DFT results

cubic Ir7Rh in No. 225, gold-on-iridium substitution (next to 10 Ir and 2 Rh), 1 in 28 / r²SCAN+SOC / density of states within about 0.4 eV of the Fermi level: 0.967 states/eV per atom
rhombohedral Ca4S3 in No. 166 / DFT-r2SCAN / lattice constant a: 4.003 Å / lattice constant c: 39.41 Å / density: 2.336 g/cm³ / mean distance to the nearest neighbour: 2.835 Å / shortest distance between two atoms: 2.835 Å
trigonal Mg4O8SiSn in No. 156, neutral vacancy on the oxygen sublattice (site 3 of 4), 42-atom cell, from the pure elements / SCAN (remark: doubtful: it includes the strain energy of another functional's geometry) / formation energy: 6.74 eV
In7P4Sb3 in P1, neutral In-on-P antisite (site 3 of 4), 28-atom cell / DFT-r2SCAN / mean outward shift of the defect site's first shell of neighbours: 0.160 Å / largest shift of a host atom: 0.243 Å
EuZn2Sn2 in P4/nmm, (100) surface, 4.5 Å film / DFT-HSE06 / computed band gap: 0.00 eV
InGaAl2B2Sb6 in C2 / DFT-PBEsol / longitudinal speed of sound in a polycrystal: 4.402 km/s / transverse speed of sound in a polycrystal: 2.434 km/s / elastic Debye temperature: 273.3 K
NiTaO4 in I41md, (110) surface, 7.0 Å film / r²SCAN+rVV10 / net magnetic moment: 0.17 μB/atom
orthorhombic As2La3P in No. 71, (001) slab, 19.3 Å film / DFT-PBEsol / work function: 3.53 eV